Computed values

According to GAM, a two-dimensional crystal of GaTe (space group No. 166) (1-layer) has a CBM depth below vacuum of 3.59 eV.